Simulation summary

Formula, Space group, System, Method, Remark, Result
CaKI3, "Cmcm, No. 63", -, r2SCAN, -, enthalpy of formation -1.81 eV per atom
BiAl27P26, "F-43m, No. 216", carriers: holes, "HSE06 without spin-orbit coupling, at 300 K", -, HSE06 hole DOS effective mass without spin-orbit coupling 1.88 m_0
Zr3Ba4O10, "I4/mmm, No. 139", -, r²SCAN+rVV10, -, calculated band-gap energy 3.73 eV
PbTe7S8O32, "P1, No. 1", -, HSE06, -, calculated band-gap energy 2.08 eV
ThGe2, Cmmm, (100) surface, r²SCAN+rVV10, -, vacuum work function 3.99 eV
Ir3SmP, "I4mm, No. 107", (110) slab, r2SCAN, -, surface energy 1.79 J m⁻²
ScAu2, I4/mmm, (211) surface, r2SCAN, -, surface energy 1.49 J m⁻²
In32P31N, P-43m, (221) surface, r²SCAN+rVV10, may be polar, surface energy 1.12 J m⁻²